Simulation summary

SevenNet-l3i5 (machine-learned potential) run on TiNbSi4 (F222), -0.75% uniaxial strain along [001] finished: strain energy = 0.802 meV atom⁻¹, σ_uniaxial (tensile > 0) = -2.372 GPa
PBE+D3(BJ) run on α-bismuth monoiodide (C2/m), +1.2% shear strain between [010] and [100] finished: strain energy = 0.305 meV atom⁻¹, shearing stress = 0.210 GPa